Within rev-vdW-DF2, the reaction CoCp2* → Co(Cp)* + (Cp)* on Co(0001) (remark: it probably has a faster way to split; the saddle is mainly another motion than the bond's breaking) is found to have a breaking Co-C bond distance at the TS of 2.00 angstrom, an imaginary frequency of the transition state (magnitude, rigid slab) of 62 cm^-1, a net atomic Bader charges summed over the adsorbate in the transition state of -0.39 e and a ZPE correction to the forward barrier of -0.18 eV.